Computed values

Na₂HgO₂ (I4/mmm), +1.6% equibiaxial strain in (001) by DFT (LDA) -> CBM effective mass 0.61 m₀